DFT results

Within transition-state theory on optB88-vdW//r2SCAN+rVV10 (no better than guessing on published processes), the initial uptake of dicobalt hexacarbonyl tert-butylacetylene with no inhibitor on clean ruthenium (0001) versus OH-terminated amorphous SiO$_2$ (4.1 OH/nm²) (p$_{precursor}$ = 10 Pa) (remark: r2SCAN+rVV10 missed its lab check on sticking probabilities; first steps on ideal surfaces, not a film's selectivity; one patch of a glass that a learned potential made; the limits are for a further step that takes 1 s or no time; the slab has a lower form; this approach missed its lab check on selectivity; uptake on Ru(0001) may be too high; uptake on SiO2 may be too low) is found to have a log10 uptake-rate ratio, Ru(0001) over SiO$_2$, at 150 °C (lower bound) of 8.5 and an upper bound on log10 of the uptake-rate ratio, Ru(0001) to SiO$_2$, at 150 °C of 9.6.